Task: estimate the r2SCAN + spin-orbit coupling result for YBiSe3 in P21/m, #11 (remark: The undoped crystal's own electrons and holes change the coefficient by 10 μV/K or more up to 10¹⁸ per cm³ at 900 K, and the second set's often at heavier doping and lower temperature too. Those values hang on the gap, and on giving electrons and holes the same relaxation time. r2SCAN usually makes a gap too narrow. HSE06 gives these bands a gap of 1.04 eV).
Answer: Seebeck coefficient α at 600 K without doping -87 μV/K and Seebeck coefficient α at 900 K without doping -88 μV/K

Task: estimate the r2SCAN+U result for Ca2TiMoO6 in P-1, #2.
Answer: rms displacement of Mo along the a axis at 298 K 0.053 Å, rms displacement of Mo along the b axis at 298 K 0.052 Å, 298 K rms displacement ⟨u_c²⟩^(1/2) of molybdenum atoms 0.050 Å, rms displacement of O along the a axis at 298 K 0.077 Å, rms displacement of O along the b axis at 298 K 0.079 Å and 298 K rms displacement ⟨u_c²⟩^(1/2) of oxygen atoms 0.080 Å

Q: What does r2SCAN+rVV10 give for Ba2TaAs3 in Cmcm, #63 (at a temperature of 600 K)?
A: The median mean free path of heat carriers is 8.2 nm, the median phonon group velocity (heat-carrying modes) is 1.8 km/s and the τ_median of heat-conducting phonons is 4.7 ps.

Task: estimate the r2SCAN+rVV10 result for SnSe2 in R-3m (at 600 K).
Answer: 50% quantile of the κL-weighted phonon frequency distribution 53 1/cm and 90% quantile of the κL-weighted phonon frequency distribution 119 1/cm

Q: What does DFT (r2SCAN) give for BaGa12O19 in P63mc, #186?
A: The average self-force constant of Ba is 122 N/m, the average self-force constant of Ga is 300 N/m and the average self-force constant of O is 239 N/m.

Q: What does DFT (r2SCAN) give for α-SrGe(PO4)2?
A: The rms displacement of P along the a axis at 298 K is 0.070 Å, the rms displacement of P along the b axis at 298 K is 0.059 Å, the 298 K rms displacement ⟨u_c²⟩^(1/2) of phosphorus atoms is 0.065 Å, the rms displacement of O along the a axis at 298 K is 0.085 Å, the rms displacement of O along the b axis at 298 K is 0.087 Å and the 298 K rms displacement ⟨u_c²⟩^(1/2) of oxygen atoms is 0.088 Å.

Q: What does r2SCAN+rVV10 give for SiSeS in P21/c, #14 (at a temperature of 600 K)?
A: The lattice thermal conductivity along the a axis is 0.62 W m⁻¹ K⁻¹, the lattice thermal conductivity along the b axis is 1.4 W m⁻¹ K⁻¹ and the κph ∥ c is 2.8 W m⁻¹ K⁻¹.

Q: What does r2SCAN + spin-orbit coupling give for mobile holes (h⁺) in ilmenite-type AgBiO3 (remark: The undoped crystal's own electrons and holes change the coefficient by 10 μV/K or more up to 10²¹ per cm³ at 300 K, up to 10²¹ at 600 K and up to 10²¹ at 900 K, and the second set's often at heavier doping and lower temperature too. Those values, of which some even have their sign reversed, hang on the overlap, and on giving electrons and holes the same relaxation time. r2SCAN can close a real gap. HSE06 gives these bands no gap)?
A: The Seebeck coefficient α for a doping density of 1e+18/cm³ at 600 K is -43 μV/K, the Seebeck coefficient α for a doping density of 1e+19/cm³ at 600 K is -43 μV/K, the Seebeck coefficient α for a doping density of 1e+20/cm³ at 600 K is -41 μV/K and the Seebeck coefficient α for a doping density of 1e+21/cm³ at 600 K is -8 μV/K.

Q: What does DFT (r2SCAN) give for TmZn2 in Imma, #74?
A: The frequency of the highest phonon mode is 215 1/cm, the phonon band center is 125 1/cm, the Debye temperature from the mean phonon frequency is 240 K, the largest gap in the phonon spectrum is 0 1/cm, the zero-point energy is 23.2 meV atom⁻¹ and the cV(298 K) is 0.241 kJ/(kg K).

Task: estimate the DFT (r2SCAN) result for ThPtSn in F-43m, #216.
Answer: average Th vibrational frequency ωav 108 1/cm, average Pt vibrational frequency ωav 84 1/cm and average Sn vibrational frequency ωav 122 1/cm

Task: estimate the HSE06 + spin-orbit coupling result for holes in Li2Sn(OH)6 in P21/c (remark: The holes are so heavy that they may hop rather than move in bands, which the calculation assumes).
Answer: Seebeck coefficient α for a doping density of 1e+18/cm³ at 300 K 730 μV/K, Seebeck coefficient α for a doping density of 1e+19/cm³ at 300 K 532 μV/K, Seebeck coefficient α for a doping density of 1e+20/cm³ at 300 K 336 μV/K and Seebeck coefficient α for a doping density of 1e+21/cm³ at 300 K 154 μV/K

Q: What does r2SCAN + spin-orbit coupling give for holes in Li16Ta2ON8 in R-3?
A: The Seebeck coefficient α for a doping density of 1e+18/cm³ at 600 K is 824 μV/K, the Seebeck coefficient α for a doping density of 1e+19/cm³ at 600 K is 626 μV/K, the Seebeck coefficient α for a doping density of 1e+20/cm³ at 600 K is 427 μV/K and the Seebeck coefficient α for a doping density of 1e+21/cm³ at 600 K is 229 μV/K.